Compound  Space group  System  Functional  Remark  Defect concentration for a 10% reduction in lattice thermal conductivity at room temperature [per cm³]  Defect concentration for a 50% reduction in lattice thermal conductivity at room temperature [per cm³]
4H-SiC  No. 186  Zn incorporated on the Si sublattice (ZnSi), 4H polytype, neutral defect on the hexagonal Si site with 2 unpaired electrons, orientational average  r2SCAN + T-matrix and Boltzmann transport  this method missed its lab check; leaves out scattering by the defect's spin or reorientation; rough, as its electronic state depends on the k-points  2.2e+18  5.3e+19